First-principles data

Compound & Symmetry & System & Functional & Remark & Result \\
\hline
Pd4Au3Ga & I4/mmm & (114) surface & r2SCAN & - & workfunction 5.06 eV \\
Bi$_3$InSe$_6$ & R3m, No. 160 & - & r2SCAN+rVV10 & - & mean atomic volume 28.1 Å^3/atom \\
MnCoSn$_4$ & I422, No. 97 & - & r2SCAN & - & surface energy of the most stable facet and termination 0.51 J/m^2; Φ (lowest-energy face, lowest-energy termination) 4.40 eV \\
ZrNb2C3 & C2/m & - & r2SCAN & - & mean atomic volume 11.8 Å^3/atom \\
TlBi$_2$O$_6$ & P4$_2$/mnm, No. 136 & - & r2SCAN & - & compression modulus 143 GPa \\
calcium orthostannate (Ca$_2$SnO$_4$) & Pbam, No. 55 & - & r2SCAN & - & formation enthalpy -2.74 eV atom⁻¹ \\
KIn$_5$S$_7$ & P2$_1$/m, No. 11 & - & r2SCAN & - & compression modulus 43 GPa \\
Ag$_5$InSn & P2$_1$/m, No. 11 & - & r2SCAN & - & net magnetic moment μ 0.00 Bohr magnetons per atom \\
Bi$_7$ZrGe$_8$Te$_{20}$ & P3m1, No. 156 & - & r2SCAN+D4 & - & crystal density 6.92 g/cm³; energy relative to competing phases 71 meV per atom; D(E$_F$) 0.26 per eV per atom \\
Pd$_5$Si$_2$ & C2/c, No. 15 & H at an interstitial site & r2SCAN & - & binding energy for single-H insertion -0.24 eV; relaxation volume of one H interstitial 2.2 Å³; ΔM$_{tot}$ of the cell on adding one H atom 0.00 μB \\
LuMoO$_4$ & P$\bar{1}$, No. 2 & - & r2SCAN & - & calculated VBM–CBM gap 1.01 eV \\
PrPt$_2$In$_6$Sn(116) surface & I4/mmm, No. 139 & - & RPBE & - & workfunction 3.93 eV \\
TlIn$_2$I$_3$ & Cmcm, No. 63 & - & r2SCAN+rVV10 & - & mean atomic volume 36.8 Å^3/atom \\
Lu2Co2Al & Immm & - & r2SCAN & - & compression modulus 97 GPa \\
ZrVAl & Amm2, No. 38 & - & r2SCAN & - & formation enthalpy -0.33 eV atom⁻¹ \\
Li2Co3NbO8 & R-3m & - & HSE06 & - & calculated VBM–CBM gap 3.65 eV \\
ZnAl$_4$As$_4$Se & R3m, No. 160 & - & r2SCAN & no self-trapped carrier was found & E$_{ST}$(h⁺) 0.00 eV \\
ZrAu2Cd & Fm-3m & (331) surface & r2SCAN & - & workfunction 4.37 eV \\
Ag$_2$CdSiSe$_2$S$_2$ & C2, No. 5 & - & HSE06 & - & mean atomic volume 24.1 Å^3/atom \\
CaNi3 & R-3m & - & r2SCAN & - & compression modulus 116 GPa \\
Mg$_6$NiO$_8$ & Fm$\bar{3}$m, No. 225 & Ga dopant on a Ni site & the study of a defect (r2SCAN, along one configuration coordinate) & - & full width at half-maximum (FWHM) of the defect-related PL band at 300 K 0.54 eV; total Huang-Rhys (HR) factor of the defect centre 11.3 \\
Ag$_2$MoBr$_6$ & R$\bar{3}$, No. 148 & - & HSE06 & - & calculated VBM–CBM gap 0.30 eV \\
Ti$_5$Cr(010) surface & Cmmm, No. 65 & - & RPBE & - & RPBE adsorption energy of H -1.04 eV; ΔE_OH* (RPBE) -2.271 eV; H adsorption energy minus OH adsorption energy (RPBE) 1.24 eV \\
LaOS & Cmce, No. 64 & - & HSE06 & - & net magnetic moment μ 0.00 Bohr magnetons per atom \\
rubidium zirconate (Rb$_2$ZrO$_3$) & Pnma, No. 62 & - & r2SCAN+rVV10 & - & mean atomic volume 19.2 Å^3/atom \\
CsNdS2 & P63/mmc & - & DD-r2SCANH & 4f levels left out & minimum direct energy gap less the fundamental gap with the dielectric-dependent hybrid DD-r²SCANH 0.43 eV \\
ScCuGa$_5$ & P4/mmm, No. 123 & - & r2SCAN & - & crystal density 6.51 g/cm³; energy relative to competing phases 30 meV per atom; E$_{coh}$ 3.46 eV atom⁻¹; D(E$_F$) 0.35 per eV per atom \\
Ca$_2$PdGa$_3$(20$\bar{1}$) surface & Cm, No. 8 & - & r2SCAN & - & specific surface energy 0.70 J/m^2 \\
CdBi & C2/m & - & r2SCAN+D4 & - & net magnetic moment μ 0.00 Bohr magnetons per atom \\
Li3Cd3Sn & P63/m & - & r2SCAN & - & crystal density 5.81 g/cm³; energy relative to competing phases 19 meV per atom; E$_{coh}$ 1.89 eV atom⁻¹; D(E$_F$) 0.23 per eV per atom \\
CaVO$_2$ & R$\bar{3}$m, No. 166 & - & r2SCAN+rVV10 & - & elongation of the crystal's equilibrium form 1; equilibrium crystal shape (ECS) flatness 1.03; mean surface energy of the equilibrium morphology 1.24 J/m^2; nanoparticle formation energy (size 5 nm) -2.661 eV atom⁻¹; Wulff crystal sphericity 0.81 \\
Ti$_5$CO$_2$N$_2$(10$\bar{1}$10) surface & R$\bar{3}$m, No. 166 & - & r2SCAN & on (1 0 −1 10), next to C and Ti & dissociation barrier of adsorbed H$_2$ (r2SCAN) 0.43 eV; E$_a$(H$_2$(g) dissociative adsorption, r2SCAN) 0.23 eV; final-state energy for H$_2$ dissociation onto adjacent sites (r2SCAN) 0.04 eV; E$_{TS}$ for H$_2$ dissociation in r2SCAN 0.23 eV \\